Simulation summary

Formula	Symmetry	System	Method	Result
ordered Zr0.8Hf0.2O2	R-3m, No. 166	under 12 GPa pressure	SevenNet-l3i5 (machine-learned potential)	average volume per atom 11 Å³ per atom
Hf2CaSrO6	P4/mmm, No. 123	under 3 GPa pressure	LAK	average volume per atom 14 Å³ per atom
In6O	R-3m, No. 166	-	PBEsol	average volume per atom 30 Å³ per atom
Hg3FeOF6	P63mc, No. 186	-	r2SCAN	magnetic moment per atom 0.0 μB per atom